Simulation summary

| Crystal | Symmetry | measured | Method | Formation enthalpy [eV per atom] |
|---|---|---|---|---|
| CdCl2 | No. 164 | CdCl2 (R-3m): formation enthalpy -391.5 kJ/mol, or -1.353 eV/atom (298 K) | HSEsol | -1.25 |
| MgGeAsP | I212121 | - | r²SCAN | -0.38 |
| Ni3Pt2O8 | No. 12 | - | r2SCAN+U | -0.86 |
| La2AlMoO6 | No. 148 | - | r²SCAN | -3.18 |
| Hg3S2 | No. 12 | - | r2SCAN+rVV10 | -0.14 |
| CaFe7O12 | No. 71 | - | r2SCAN+U | -1.71 |
| Cs2AgP7 | P1 | - | r²SCAN | -0.33 |
| Hg2WO4 | No. 7 | Hg2WO4 (phase not stated): formation enthalpy -958 kJ/mol (298 K) | r2SCAN+U | -1.42 |